DFT results

- SnSi$_3$C$_4$ [P$\bar{4}$3m, #215], Ga substituting for Si, 1-in-12 replacement: GGA-PBEsol (remark: doubtful) average nearest-neighbor distance at the 4-coordinate dopant site 2.044 Å